Calculations on BaCl$_{2}$ (barium dichloride) (Pnma) (-1.5% biaxial strain in the (100) plane) with rSCAN yield a CBM effective mass of 0.65 m0.

Calculations on Zn3SSeTe (P3m1, No. 156) with PBE+D3(BJ) yield a CBM effective mass of 0.11 m0.

With rev-vdW-DF2, we obtain for W2SSe3 (C2/m) (+4.5% shear strain between [010] and [100]) (remark: doubtful) a CBM effective mass of 0.50 m0.

With r²SCAN, we obtain for NbVNa$_{2}$O$_{6}$ (Fm-3m) (remark: doubtful) a CBM effective mass of 0.44 m0.